DFT results

With DFT-r2SCAN, we obtain for CdS:Ga (wurtzite, P63mc) with Ga_Cd on 6.25% of the Cd sublattice, 1.2×10²¹ cm⁻³ (periodic dopant array, charge state q = 0, cell fixed to the undoped r2SCAN+rVV10 lattice, no SOC) (remark: not checked against measurements; the mass is rough, as the band is strongly mixed) a Fermi velocity relative to that of the undoped band, corrected for supercell zone folding of 1.01. Calculations on BAs (F-43m) with S on 6.25% of the As sites (2.3×10²¹ cm⁻³) (periodic array of neutral dopants, at the undoped r2SCAN lattice, no spin-orbit coupling) with HSE06 on r2SCAN geometries (remark: not checked against measurements) yield a Fermi velocity relative to that of the undoped band, corrected for supercell zone folding of 0.98, an unfolded spectral weight at the Fermi wave vector k_F of 92 %, a projection of the band onto S atoms at the Fermi surface of 8.2 % and a fraction of the band on the replaced host atom prior to doping, at the Fermi surface of 3.5 %. Calculations on MgZnO2 (Pmc2₁) with 12.5% Hf substitution for Zn (2.6×10²¹ cm⁻³) (ordered-alloy model without spin-orbit coupling, periodic arrangement of neutral dopant atoms, undoped bulk r2SCAN cell dimensions) with HSE06 on r2SCAN geometries (remark: not checked against measurements; the host is distorted throughout the cell) yield a folding-corrected conduction band slope dE/dk relative to the undoped band's, at the energy one electron per dopant would fill up to of 0.71, an unfolded CB spectral weight at E_F assuming 1 e⁻ per dopant of 62 %, a proportion of conduction-band wavefunction weight on Hf sites at E_F assuming one electron per dopant of 3.6 % and a projected weight of the undoped conduction band on the atom to be replaced, at the level one electron per dopant would reach of 3.9 %. Calculations on heavily doped CdTe (F-43m) with 3.12% substitution of Te by Cl ([Cl] = 4.5×10²⁰ cm⁻³) (periodic dopant array, charge state q = 0, cell fixed to the undoped r2SCAN+rVV10 lattice, no SOC) with DFT-r2SCAN (remark: not checked against measurements) yield a Fermi velocity relative to that of the undoped band, corrected for supercell zone folding of 0.93, an unfolded spectral weight at the Fermi wave vector k_F of 77 %, a projection of the band onto Cl atoms at the Fermi surface of 3.2 % and a fraction of the band on the replaced host atom prior to doping, at the Fermi surface of 1.7 %.